{"compound": "HfZr6C2N5", "space_group": "Imm2", "method": "AM05", "electronic density of states near the Fermi level (within about 0.4 eV) [states/eV per atom]": 0.276}
{"compound": "Rh5Pt2", "space_group": "No. 139", "system": "neutral V_Rh (site 2 of 3), supercell of 35 atoms", "method": "HSE06", "electronic density of states near the Fermi level (within about 0.4 eV) [states/eV per atom]": 0.942}
{"compound": "MgAu6Zn5", "space_group": "C2/m", "system": "neutral Zn vacancy (site 3 of 3), 24-atom cell", "method": "HSE06", "remark": "doubtful", "electronic density of states near the Fermi level (within about 0.4 eV) [states/eV per atom]": 0.210}
{"compound": "Zr6CoSn2", "space_group": "No. 189", "system": "neutral V_Zr (13-fold site), supercell of 27 atoms", "method": "LDA", "electronic density of states near the Fermi level (within about 0.4 eV) [states/eV per atom]": 1.042}
{"compound": "Y4PtAu3", "space_group": "No. 25", "method": "r²SCAN+SOC", "electronic density of states near the Fermi level (within about 0.4 eV) [states/eV per atom]": 0.609}
{"compound": "TaNbN2", "space_group": "No. 150", "system": "F_N (next to 2 Nb and 3 Ta), 1/18 substitution", "method": "PBEsol", "electronic density of states near the Fermi level (within about 0.4 eV) [states/eV per atom]": 0.243}
{"compound": "PtCu2Zn3", "space_group": "No. 164", "system": "Mg_Zn (next to 7 Cu, 1 Pt and 6 Zn), 1/18 substitution", "method": "r2SCAN", "remark": "doubtful", "electronic density of states near the Fermi level (within about 0.4 eV) [states/eV per atom]": 0.274}
{"compound": "PtFe5", "space_group": "No. 2", "method": "HSE12s", "remark": "doubtful: the cell isn't fully relaxed", "electronic density of states near the Fermi level (within about 0.4 eV) [states/eV per atom]": 0.299, "spin polarization near the Fermi level [%]": -21.67, "largest atomic spin magnetic moment [μ_B]": 3.431}
{"compound": "alpha-Ta2C", "space_group": "P-3m1", "system": "Ga substituting for Ta, 8.33% Ga", "method": "PBEsol", "electronic density of states near the Fermi level (within about 0.4 eV) [states/eV per atom]": 0.376}
{"compound": "Sr3Cu2O7", "space_group": "No. 139", "system": "Ba_Sr (9-fold site), 1/12 substitution", "method": "rev-vdW-DF2", "electronic density of states near the Fermi level (within about 0.4 eV) [states/eV per atom]": 0.537}
{"compound": "Ti3Ta2NbRu6", "space_group": "No. 99", "system": "neutral V_Ru (next to 2 Nb and 6 Ti), supercell of 24 atoms", "method": "PBEsol", "electronic density of states near the Fermi level (within about 0.4 eV) [states/eV per atom]": 0.772}
{"compound": "HfTi4Te10", "space_group": "No. 164", "system": "neutral V_Te (site 5 of 5), supercell of 45 atoms", "method": "r²SCAN+D3(BJ)-ATM", "electronic density of states near the Fermi level (within about 0.4 eV) [states/eV per atom]": 0.514}
{"compound": "Ag2Cu3", "space_group": "P42/m", "system": "Cd substituting for Cu (next to 6 Ag and 6 Cu), 1 in 18", "method": "LDA", "electronic density of states near the Fermi level (within about 0.4 eV) [states/eV per atom]": 0.277}
{"compound": "NbMoB2", "space_group": "No. 38", "system": "Ta_Nb, 1/7 substitution", "method": "PBEsol", "electronic density of states near the Fermi level (within about 0.4 eV) [states/eV per atom]": 0.372}
{"compound": "Ta4Cr3C7", "space_group": "No. 146", "system": "F_C (site 3 of 3), x_F = 14.3%", "method": "PBEsol", "electronic density of states near the Fermi level (within about 0.4 eV) [states/eV per atom]": 0.544, "total spin magnetic moment of the cell [μ_B]": 0.000, "largest atomic spin magnetic moment [μ_B]": 0.000, "spin polarization near the Fermi level [%]": 20.21}
{"compound": "Co5Pt2Ni", "space_group": "No. 160", "method": "v2-sregTM", "electronic density of states near the Fermi level (within about 0.4 eV) [states/eV per atom]": 1.042, "spin polarization near the Fermi level [%]": -63.86, "largest atomic spin magnetic moment [μ_B]": 1.919}
{"compound": "BaNiSn", "space_group": "No. 198", "method": "SG4", "electronic density of states near the Fermi level (within about 0.4 eV) [states/eV per atom]": 0.455}
{"compound": "HfWN", "space_group": "P3m1", "system": "neutral W-on-Hf antisite, 27-atom cell", "method": "r2SCAN", "electronic density of states near the Fermi level (within about 0.4 eV) [states/eV per atom]": 0.385}
{"compound": "CrB-type scandium monosilicide", "system": "Fe_Sc, 1/14 substitution", "method": "PBEsol", "electronic density of states near the Fermi level (within about 0.4 eV) [states/eV per atom]": 0.550, "spin polarization near the Fermi level [%]": -4.90, "total spin magnetic moment of the cell [μ_B]": 2.322, "largest atomic spin magnetic moment [μ_B]": 2.290}
{"compound": "HfRhP", "space_group": "No. 157", "system": "neutral V_P (next to 3 Hf and 6 Rh), supercell of 27 atoms", "method": "r2SCAN", "electronic density of states near the Fermi level (within about 0.4 eV) [states/eV per atom]": 0.428}
{"compound": "La2InBi5", "space_group": "No. 65", "method": "r²SCAN+SOC", "electronic density of states near the Fermi level (within about 0.4 eV) [states/eV per atom]": 0.618}
{"compound": "Y2PtAl6Ge4", "space_group": "No. 166", "system": "neutral V_Pt, supercell of 52 atoms", "method": "PBEsol", "electronic density of states near the Fermi level (within about 0.4 eV) [states/eV per atom]": 0.265}
{"compound": "Hf3Zr2TaN6", "space_group": "No. 156", "method": "v2-sregTM", "electronic density of states near the Fermi level (within about 0.4 eV) [states/eV per atom]": 0.281}
{"compound": "SrMg3Cu8", "space_group": "No. 156", "system": "Cd_Mg (next to 12 Cu and 4 Mg), 1/9 substitution", "method": "r2SCAN", "electronic density of states near the Fermi level (within about 0.4 eV) [states/eV per atom]": 0.326}
{"compound": "Ba7Al13", "space_group": "No. 164", "system": "Sr_Ba (site 2 of 4), 1/14 substitution", "method": "PBEsol", "electronic density of states near the Fermi level (within about 0.4 eV) [states/eV per atom]": 0.484}
{"compound": "rhombohedral molybdenum diboride", "system": "Br_B (site 1 of 2), 1/16 substitution", "method": "r2SCAN", "electronic density of states near the Fermi level (within about 0.4 eV) [states/eV per atom]": 0.267}
{"compound": "PtPd3Bi8", "space_group": "No. 148", "system": "neutral Bi_i, supercell of 24 atoms", "method": "r²SCAN+SOC", "remark": "doubtful: the cells may differ in a second way, such as a distortion that only some of them made, so their differences needn't come from the stated change", "electronic density of states near the Fermi level (within about 0.4 eV) [states/eV per atom]": 0.455}
{"compound": "Sc3SiC", "space_group": "No. 221", "system": "Al_Si, 1/7 substitution", "method": "GAM", "electronic density of states near the Fermi level (within about 0.4 eV) [states/eV per atom]": 0.399}
{"compound": "keithconnite (Pd20Te7)", "system": "Zn_Pd (site 3 of 4), 1/20 substitution", "method": "SG4", "electronic density of states near the Fermi level (within about 0.4 eV) [states/eV per atom]": 0.438}
{"compound": "Ti3VGeSi7", "space_group": "No. 3", "method": "optB88-vdW", "electronic density of states near the Fermi level (within about 0.4 eV) [states/eV per atom]": 0.348}
{"compound": "TaNbW2S8", "space_group": "No. 187", "system": "N_S (site 2 of 4), 1/24 substitution", "method": "r2SCAN", "electronic density of states near the Fermi level (within about 0.4 eV) [states/eV per atom]": 0.380}
{"compound": "ZrB2", "space_group": "P-3m1", "method": "HSE06", "electronic density of states near the Fermi level (within about 0.4 eV) [states/eV per atom]": 0.077}